Computed values

Formula; Space group; Case; Functional; Average nearest-neighbor distance ⟨dNN⟩ [Å]; Vertical distance between the film's topmost and bottommost nuclei [Å]; Shortest interatomic contact [Å]
YZrZn2; P4/mmm, No. 123; (110) surface plane, film 4.8 angstroms in thickness; r2SCAN meta-GGA; 2.840; 2.876; 2.758
LaAu2GaSi; P4/nmm, No. 129; (100) surface plane, film 6.5 angstroms in thickness; r2SCAN meta-GGA; 2.645; 4.865; 2.420
Ca4Al2N; I41/amd, No. 141; (110) surface plane, film 6.8 angstroms in thickness; r2SCAN meta-GGA; 2.371; 6.017; 2.208
LaTl5Te4; C2/m; (010) surface, 9.2 Å film; r2SCAN meta-GGA; 3.157; 8.048; 3.009